First-principles data

* cubic strontium molybdenum trioxide(210) (Pm$\bar{3}$m, cubic), half a layer of SrO termination above MoO$_{2}$: r²SCAN work function Φ 2.78 eV
* orthorhombic Zr$_{6}$O$_{2}$N(001) (Pnnm, orthorhombic), Zr$_{2}$O termination above Zr$_{2}$N: r²SCAN work function Φ 2.94 eV
* L21 AlCu$_{2}$Sc(100), ScAl termination above 2 Cu: r²SCAN work function Φ 3.71 eV
* monoclinic CoMg$_{13}$(001) (C2/m, monoclinic), half a layer of Mg termination above Mg and 2 Mg: r²SCAN work function Φ 3.54 eV
* tetragonal Ta$_{2}$ZrN(001) (P4/nmm, tetragonal), ZrN termination above Ta: r²SCAN work function Φ 2.89 eV
* hexagonal In$_{3}$ZnPd$_{2}$La$_{3}$(11$\bar{2}$1) (P$\bar{6}$2m, hexagonal), half a layer of ZnIn termination above La: r²SCAN work function Φ 3.39 eV
* PtSnTe (P213), (210) surface, ending in Sn over Pt: r²SCAN work function Φ 4.47 eV
* AlTi7N8 (Fm-3m), (311) surface, ending in AlTi3 over 4 N: r²SCAN work function Φ 3.43 eV
* tetragonal NiCaGe(001) (P4/nmm, tetragonal), Ca termination above Ge: r²SCAN work function Φ 2.13 eV
* LaYNi2P2 (P-3m1), (0001) surface, ending in half a plane of La over NiP: r²SCAN work function Φ 2.26 eV
* tetragonal Ni$_{2}$SrGe$_{2}$(101) (I4/mmm, tetragonal), half a layer of Sr termination above Ni: r²SCAN work function Φ 2.50 eV
* Sr2Zn4AlSi3 (P-4m2), (100) surface, ending in SrZn2AlSi over SrZn2Si2: r²SCAN work function Φ 3.74 eV
* tetragonal Sn$_{2}$Mg$_{4}$Ca(100) (P4$_{2}$/mnm, tetragonal), Ca termination above Mg: r²SCAN work function Φ 3.32 eV
* tetragonal In5RhDy(112) surface (P4/mmm), outermost layer 2 In, subsurface DyRhIn: r²SCAN work function Φ 4.22 eV
* Ba3Zn6Si4TeO20 (C2/m), (110) surface, ending in O (out of ZnO) over Te, O, ZnO and O: r²SCAN work function Φ 5.99 eV
* monoclinic Sr$_{2}$Sb$_{2}$O$_{2}$S$_{3}$(010) (C2/m, monoclinic), Sr$_{2}$Sb$_{2}$O$_{2}$S$_{3}$ termination above Sr$_{2}$Sb$_{2}$O$_{2}$S$_{3}$: r²SCAN work function Φ 3.38 eV